1. reduced-density amorphous InGaZnO₄ (ρ = 5.53 g cm⁻³), In atom (bonded to 5 O at 2.07 to 2.28 Å), quenched sample no. 2, free of defects: r2SCAN (remark: such values missed their lab check, which had only other elements; a learned potential made the glass; the sign means little, as η is near 1) ¹¹⁵In nuclear quadrupole coupling constant (C_Q) -98 MHz, asymmetry parameter η of the electric field gradient tensor 0.91
2. formation of TaNI* and HI* from TaNI₂* and H* on the nitrogen-terminated (101̄1) facet of ε-TaN: optB88-vdW//rev-vdW-DF2 (remark: this method puts whole depositions too far uphill) reaction energy at infinite separation of the adsorbed species 2.47 eV
3. gas-phase oxidative addition Ru(CH3)Cp(CO) + NH3 → RuH(CH3)(NH2)Cp(CO): PW6B95-D3(BJ)//ωB97X-D3(BJ) (remark: the same calculation in ωB97M-V missed its lab check on transition metals' reaction enthalpies; a species has a lower, rearranged form) ΔH_rxn at 298 K 24.5 kJ/mol
4. alpha-Ge, C interstitial (Cᵢ), at the measured lattice, charge 0, Cs symmetry, local vibrational mode: the highest of 3, mainly a stretch of Ge-C: RPBE (remark: the ground state's spin is unsure) harmonic vibrational frequency (64-site supercell, single k-point) 714 1/cm
5. reaction CH₃CHCH* + O* → CH₃CHC* + OH* on the Co(0001) surface: RPBE//rev-vdW-DF2 activation energy E_a (reference: reactants adsorbed separately) 1.01 eV
6. hydroxylated ZrO₂(1̄11) in the monoclinic phase, with 4.5 bridging OH/nm², bis(ethylcyclopentadienyl)ruthenium adsorbed on a full inhibitor layer of 3-hexyne (bound by hexyne + H* → C6H11*; 3.0 per nm²), 1.33 nm² surface unit cell: optB88-vdW//r²SCAN+rVV10 (remark: not checked against measurements) E_ads of the molecule (negative = bound) -0.91 eV
7. gaseous ReF4, name: rhenium tetrafluoride: ωB97M-V//ωB97X-D3(BJ) (remark: not checked against measurements; a ground state's spin is unsure) adiabatic electron affinity EA_ad 3.14 eV, anion vertical electron detachment energy (VEDE) 3.28 eV
8. bare (100)-oriented TiN surface, ordered monolayer of the amine C8H19N (R-NH2 → RNH2*, R = octyl), 3.2 × 10¹⁴ molecules/cm², 2 per cell: rev-vdW-DF2 (remark: this kind of calculation missed its lab check; such tilts were far too large) tail tilt ⟨θ⟩ from the surface normal 56 degrees